Simulation summary

## otherwise H-covered Si0.5Ge0.5(001)-2×1, band of the symmetric Ge-H stretch of GeH3 bonded to Si (2 modes per cell) at the reacting site after the step Ge2H6(g) → GeH3* + GeH3* (at the two atoms of one dimer (bare Si and bare Si)), 2.5 nm² cell
DFT-PBEsol results
remark: the product may have lower forms
average bond length for the stretching mode: 1.538 Å

## a free-standing (001) film of 6 cation layers cut from polar orthorhombic (Pca21) Hf0.5Zr0.5O2, polar axis c, Hf and Zr in alternate planes, 1×2 cell, with 2 × (OH⁻ added on the positive face and H⁺ added on the negative face), doped with 1 La for Hf and 1 F for O per 53 Å² cell, dopants in the outermost cation layer at the polarization's positive face
PBEsol on r2SCAN+rVV10 geometries results
remark: not checked against measurements
energy of solution of La from hexagonal La₂O₃ and HF, releasing monoclinic HfO₂ and H₂O: -2.133 eV per La